Calculated properties

| Compound | Space group | Theory | Formation energy from the elements [eV atom⁻¹] |
|---|---|---|---|
| Ga3BN2 | P21/c, monoclinic | HSE06 | -0.09 |
| MnSiP5 | P1, triclinic | PBEsol | -0.35 |